Calculations on interstitial I in Ni2Al3 (P-3m1) (most stable site, I takes a site of Al and pushes that atom out, I next to 6 Ni and 6 Al, host Al displaced off the lattice sites) with r2SCAN yield a net Bader charge of iodine of -0.40 e and an I Bader volume of 22.2 Å³.